DFT results

Crystal; Space group; Method; Result
Cu₄GaP₁₀; R3m; r²SCAN; "Cu 3d PDOS at EF (states/eV/Cu atom) 0.28; Ga 4s PDOS at EF (states/eV/Ga atom) 0.011; Ga 4p PDOS at EF (states/eV/Ga atom) 0.045; P 3p PDOS at EF (states/eV/P atom) 0.27"
SrPd₄As₂; Cmmm; r²SCAN; "Sr 4d PDOS at EF (states/eV/Sr atom) 0.27; Pd 4d PDOS at EF (states/eV/Pd atom) 0.32; As 4s PDOS at EF (states/eV/As atom) 0.033; As 4p PDOS at EF (states/eV/As atom) 0.43"
CuAuAl; Ama2; r²SCAN; "Cu 3d PDOS at EF (states/eV/Cu atom) 0.076; Au 5d PDOS at EF (states/eV/Au atom) 0.063; Al 3p PDOS at EF (states/eV/Al atom) 0.29"
Bi4As3S; Pm; r²SCAN+rVV10; "Bi 6s PDOS at EF (states/eV/Bi atom) 0.012; Bi 6p PDOS at EF (states/eV/Bi atom) 0.52; As 4s PDOS at EF (states/eV/As atom) 0.068; As 4p PDOS at EF (states/eV/As atom) 0.11; S 3p PDOS at EF (states/eV/S atom) 0.13"
Ir₅Zn₂GeB₂; P4/mbm; r²SCAN; "Ir 5d PDOS at EF (states/eV/Ir atom) 0.14; Zn 3d PDOS at EF (states/eV/Zn atom) 0.004; Ge 4s PDOS at EF (states/eV/Ge atom) 0.009; Ge 4p PDOS at EF (states/eV/Ge atom) 0.066; B 2p PDOS at EF (states/eV/B atom) 0.054"
Ba3Ge2Te6; I4/mmm; r²SCAN+rVV10; "Ba 5d PDOS at EF (states/eV/Ba atom) 0.064; Ge 4s PDOS at EF (states/eV/Ge atom) 0.11; Ge 4p PDOS at EF (states/eV/Ge atom) 0.11; Te 5s PDOS at EF (states/eV/Te atom) 0.004; Te 5p PDOS at EF (states/eV/Te atom) 0.27"
TaTeSe; P21/m; r²SCAN+rVV10; "Ta 5d PDOS at EF (states/eV/Ta atom) 1.09; Te 5s PDOS at EF (states/eV/Te atom) 0.010; Te 5p PDOS at EF (states/eV/Te atom) 0.20; Se 4p PDOS at EF (states/eV/Se atom) 0.21"
Ta3Ru4Zn; P4/mmm; r²SCAN; "Ta 5d PDOS at EF (states/eV/Ta atom) 0.53; Ru 4d PDOS at EF (states/eV/Ru atom) 0.48; Zn 3d PDOS at EF (states/eV/Zn atom) 0.005"
SrPd₂CuGa₄; R-3m; r²SCAN; "Sr 4d PDOS at EF (states/eV/Sr atom) 0.42; Pd 4d PDOS at EF (states/eV/Pd atom) 0.20; Cu 3d PDOS at EF (states/eV/Cu atom) 0.10; Ga 4s PDOS at EF (states/eV/Ga atom) 0.050; Ga 4p PDOS at EF (states/eV/Ga atom) 0.37"
Ca₅AuSi₂; I4/mcm; r²SCAN; "Ca 3d PDOS at EF (states/eV/Ca atom) 0.41; Au 5d PDOS at EF (states/eV/Au atom) 0.025; Si 3p PDOS at EF (states/eV/Si atom) 0.28"
Sm₂CuAs₃O; Pnma; r²SCAN; "Sm 5d PDOS at EF (states/eV/Sm atom) 0.060; Cu 3d PDOS at EF (states/eV/Cu atom) 0.080; As 4s PDOS at EF (states/eV/As atom) 0.018; As 4p PDOS at EF (states/eV/As atom) 0.15; O 2p PDOS at EF (states/eV/O atom) 0.006"
Ti₆PtSn; Pm-3; r²SCAN; "Ti 3d PDOS at EF (states/eV/Ti atom) 1.16; Pt 5d PDOS at EF (states/eV/Pt atom) 0.16; Sn 5s PDOS at EF (states/eV/Sn atom) 0.010; Sn 5p PDOS at EF (states/eV/Sn atom) 0.17"
V2AlSb3; P-4m2; r²SCAN; "V 3d PDOS at EF (states/eV/V atom) 0.51; Al 3p PDOS at EF (states/eV/Al atom) 0.045; Sb 5s PDOS at EF (states/eV/Sb atom) 0.003; Sb 5p PDOS at EF (states/eV/Sb atom) 0.056"
LaScRh₂Ga₂; P-3m1; r²SCAN; "La 5d PDOS at EF (states/eV/La atom) 0.94; La 4f PDOS at EF (states/eV/La atom) 0.16; Sc 3d PDOS at EF (states/eV/Sc atom) 0.52; Rh 4d PDOS at EF (states/eV/Rh atom) 0.45; Ga 4s PDOS at EF (states/eV/Ga atom) 0.023; Ga 4p PDOS at EF (states/eV/Ga atom) 0.85"
NbV3Mo6; P-1; r²SCAN; "Nb 4d PDOS at EF (states/eV/Nb atom) 0.45; V 3d PDOS at EF (states/eV/V atom) 0.72; Mo 4d PDOS at EF (states/eV/Mo atom) 0.37"
Y₃PtAl₃Si₂; P-62m; r²SCAN; "Y 4d PDOS at EF (states/eV/Y atom) 0.58; Pt 5d PDOS at EF (states/eV/Pt atom) 0.32; Al 3p PDOS at EF (states/eV/Al atom) 0.28; Si 3p PDOS at EF (states/eV/Si atom) 0.17"
ScTi₅Ru₆; Immm; r²SCAN; "Sc 3d PDOS at EF (states/eV/Sc atom) 0.12; Ti 3d PDOS at EF (states/eV/Ti atom) 0.23; Ru 4d PDOS at EF (states/eV/Ru atom) 0.11"
LaNiRhSbAs; P4/nmm; r²SCAN; "La 5d PDOS at EF (states/eV/La atom) 0.25; La 4f PDOS at EF (states/eV/La atom) 0.054; Ni 3d PDOS at EF (states/eV/Ni atom) 0.17; Rh 4d PDOS at EF (states/eV/Rh atom) 0.68; Sb 5s PDOS at EF (states/eV/Sb atom) 0.016; Sb 5p PDOS at EF (states/eV/Sb atom) 0.23"
Sr₃RhSn₃; C2/m; r²SCAN; "Sr 4d PDOS at EF (states/eV/Sr atom) 0.39; Rh 4d PDOS at EF (states/eV/Rh atom) 0.65; Sn 5s PDOS at EF (states/eV/Sn atom) 0.027; Sn 5p PDOS at EF (states/eV/Sn atom) 0.47"
Ca₄Cu₂Ga₃; C2/m; r²SCAN; "Ca 3d PDOS at EF (states/eV/Ca atom) 0.48; Cu 3d PDOS at EF (states/eV/Cu atom) 0.11; Ga 4s PDOS at EF (states/eV/Ga atom) 0.045; Ga 4p PDOS at EF (states/eV/Ga atom) 0.50"
ErNb₆Sn₅; R-3m; r²SCAN; "Er 5d PDOS at EF (states/eV/Er atom) 0.18; Nb 4d PDOS at EF (states/eV/Nb atom) 0.60; Sn 5s PDOS at EF (states/eV/Sn atom) 0.013; Sn 5p PDOS at EF (states/eV/Sn atom) 0.13"
Hf₃TiC₂Sb₂; P3m1; r²SCAN; "Hf 5d PDOS at EF (states/eV/Hf atom) 0.49; Ti 3d PDOS at EF (states/eV/Ti atom) 1.00; C 2p PDOS at EF (states/eV/C atom) 0.090; Sb 5s PDOS at EF (states/eV/Sb atom) 0.025; Sb 5p PDOS at EF (states/eV/Sb atom) 0.54"
Cu₆GaGe; Pmm2; r²SCAN; "Cu 3d PDOS at EF (states/eV/Cu atom) 0.11; Ga 4s PDOS at EF (states/eV/Ga atom) 0.093; Ga 4p PDOS at EF (states/eV/Ga atom) 0.45; Ge 4s PDOS at EF (states/eV/Ge atom) 0.083; Ge 4p PDOS at EF (states/eV/Ge atom) 0.44"
Fe₂Co₃Ir₂; C2/m; r²SCAN; "Fe 3d PDOS at EF (states/eV/Fe atom) 0.51; Co 3d PDOS at EF (states/eV/Co atom) 0.79; Ir 5d PDOS at EF (states/eV/Ir atom) 0.83"
Ba₂RhZn₆; P-3m1; r²SCAN; "Ba 5d PDOS at EF (states/eV/Ba atom) 0.89; Rh 4d PDOS at EF (states/eV/Rh atom) 0.40; Zn 3d PDOS at EF (states/eV/Zn atom) 0.007"
Ca₄Hg₃Sb; I4/mmm; r²SCAN; "Ca 3d PDOS at EF (states/eV/Ca atom) 0.32; Hg 5d PDOS at EF (states/eV/Hg atom) 0.009; Sb 5s PDOS at EF (states/eV/Sb atom) 0.051; Sb 5p PDOS at EF (states/eV/Sb atom) 0.13"
CrPt₁₂Cu₃; P4/mmm; r²SCAN; "Cr 3d PDOS at EF (states/eV/Cr atom) 1.29; Pt 5d PDOS at EF (states/eV/Pt atom) 0.90; Cu 3d PDOS at EF (states/eV/Cu atom) 0.26"
SrMg5Pt2; Immm; r²SCAN; "Sr 4d PDOS at EF (states/eV/Sr atom) 0.89; Pt 5d PDOS at EF (states/eV/Pt atom) 0.18"
LaPdAu2; Pmmn; r²SCAN; "La 5d PDOS at EF (states/eV/La atom) 0.64; La 4f PDOS at EF (states/eV/La atom) 0.048; Pd 4d PDOS at EF (states/eV/Pd atom) 0.11; Au 5d PDOS at EF (states/eV/Au atom) 0.052"
Zr₃Ti₂Al₃; P6₃/mcm; r²SCAN; "Zr 4d PDOS at EF (states/eV/Zr atom) 1.17; Ti 3d PDOS at EF (states/eV/Ti atom) 1.12; Al 3p PDOS at EF (states/eV/Al atom) 0.50"
CrRh₂Pd; P4/mmm; r²SCAN; "Cr 3d PDOS at EF (states/eV/Cr atom) 0.59; Rh 4d PDOS at EF (states/eV/Rh atom) 1.01; Pd 4d PDOS at EF (states/eV/Pd atom) 0.70"
La₆RuTe₅; C2/m; r²SCAN+rVV10; "La 5d PDOS at EF (states/eV/La atom) 0.66; La 4f PDOS at EF (states/eV/La atom) 0.090; Ru 4d PDOS at EF (states/eV/Ru atom) 0.33; Te 5s PDOS at EF (states/eV/Te atom) 0.002; Te 5p PDOS at EF (states/eV/Te atom) 0.058"